Computed values

[HISS] Ga vacancy near the interface between HfO2 and GaN(0001), Ga-polar (0001) GaN/HfO2 interface 1, 3.5 Å deep in GaN, 4 N neighbours, EF = E_VBM(GaN), referenced to α-Ga (remark: one site in one model; includes a wider rearrangement of the stack; a hybrid's energy for a metal is a doubtful reference; not checked against measurements): formation energy (charge +1) = 5.73 eV
[DFT-HSE06] extra B atom at an interstitial site near the SiO2/Si3N4 interface, 1.1 Å into the amorphous Si3N4 from interface 2, bonded to 1 N + 2 O at charge +3, bonded to 1 N + 1 O + 1 Si at charge -1, Fermi level at the VBM of amorphous Si3N4, against α-rhombohedral B (remark: one site in one model; not checked against measurements): formation energy (charge +1) = 0.22 eV
[DFT-HSE06] oxygen interstitial (O_i) in a-InGaZnO4 quenched at a rate of 3 K/ps, mean over sites, Fermi level at the conduction band minimum, against ½O2 (remark: a learned potential made the glass; not checked against measurements, and a related check on crystals missed): formation energy (charge -2) = -0.99 eV
[RPBE//rev-vdW-DF2] atomic H on Si-terminated tetragonal MoSi2(112) with 6.5 CH3 per nm² preadsorbed, slab cell with a surface area of 1.24 nm² (remark: the same calculation in rev-vdW-DF2 missed its lab check on clean surfaces; the surface itself rearranges; an adsorbed state may be short-lived; the layer has a lower arrangement that the search missed; may include a further rebuilding of the surface): formation energy (against H2(g)) = -0.24 eV, change in adsorption energy from the clean surface (positive if weaker) = 0.23 eV
[DFT-r2SCAN] Ge on Si's site near the interface of SiO2 on Si0.5Ge0.5(001) strained to Si, 5.8 Å into the amorphous SiO2 from interface 1, at a site bonded to 4 O, Fermi level at the VBM of Si0.5Ge0.5, against Ge and Si (remark: one site in one model; not checked against measurements): formation energy (charge 0) = 3.76 eV
[r2SCAN+rVV10//rev-vdW-DF2] CHNH on aluminum-terminated D0₂₃-structured ZrAl3(110) (remark: the same calculation in rev-vdW-DF2 missed its lab check): formation energy (against CH4(g), NH3(g) and H2(g)) = 1.16 eV
[HISS] substitutional silicon (Si_Hf) near the interface in an amorphous HfO2-on-In3GaZn2O8 stack, both layers amorphous, 2.5 Å into the amorphous HfO2 from interface 1, at a site bonded to 8 O, Fermi level at the VBM of amorphous In3GaZn2O8, against Si and hcp Hf (remark: one site in one model; not converged with the cell's size; a hybrid's energy for a metal is a doubtful reference; not checked against measurements): formation energy (charge +4) = -0.80 eV, formation energy (charge +3) = 0.06 eV, formation energy (charge 0) = 3.61 eV
[optB88-vdW//rev-vdW-DF2] atomic carbon adsorbed on iridium (211) with CO preadsorbed at 9.1 per nm², slab cell with a surface area of 1.09 nm² (remark: the same calculation in rev-vdW-DF2 missed its lab check on clean surfaces): formation energy (against CH4(g) and H2(g)) = 1.87 eV, change in adsorption energy from the clean surface (positive if weaker) = 0.55 eV
[RPBE//rev-vdW-DF2] CHCCHCC/RuAl(110) with mixed Al/Ru termination (remark: the same calculation in rev-vdW-DF2 missed its lab check): formation energy (against CH4(g) and H2(g)) = 7.50 eV
[DFT-HSE06] N interstitial near the amorphous HfO2/amorphous InGaZn4O7 interface, 0.6 Å into the amorphous HfO2 from interface 2, bonded to 3 O at charge +5, bonded to 1 Hf + 1 In + 1 O + 1 Zn at charge -1, Fermi level at the VBM of amorphous InGaZn4O7, against N2 molecules (remark: one site in one model; includes a wider rearrangement of the stack; not converged with the cell's size; its depth differs with its charge; not checked against measurements): formation energy (charge +5) = -5.98 eV, formation energy (charge +4) = -4.76 eV, formation energy (charge +3) = -3.30 eV
[HISS] As vacancy near the Al2O3/Ga-terminated GaAs(001) interface, 1.7 Å into the GaAs from interface 1, the upper cation-terminated (001) face of GaAs against Al2O3, at a site bonded to 4 Ga, Fermi level at the VBM of GaAs, against grey As (remark: one site in one model; the defect moves or rebonds away from this site; includes a wider rearrangement of the stack; a lower state of another sort isn't counted; not converged with the cell's size; not checked against measurements): formation energy (charge +1) = 2.38 eV
[rev-vdW-DF2] atomic O adsorbed on Si-terminated tetragonal WSi2(112) precovered with 12.9 O per nm², slab cell with a surface area of 1.24 nm² (remark: this method missed its lab check on clean surfaces; the surface itself rearranges; the layer rearranges into a higher form than its reference, and a lower one may exist; may include a further rebuilding of the surface): formation energy (against H2O(g) and H2(g)) = -0.99 eV, change in adsorption energy from the clean surface (positive if weaker) = -0.05 eV